Computed values

Compound & System & Theory & Remark & Cu-Cu bond length (min) [Å] & d$_{max}$(Cu–Cu) [Å] & Interatomic distance of the Cu-Si bond (substrate to adsorbate) [Å] \\
\hline
bare Cu(100) & surface Cu atom (bonded to 8 Cu, and to Si of the adsorbate; level with the adsorbate-free surface's top heavy atom) beside reacted SiH2I2 (split into SiH2 (on Cu) and 2 × I (on Cu)), coverage 0.99 per nm² & r2SCAN+rVV10 & other products may be lower & 2.49 & 2.53 & 2.33 \\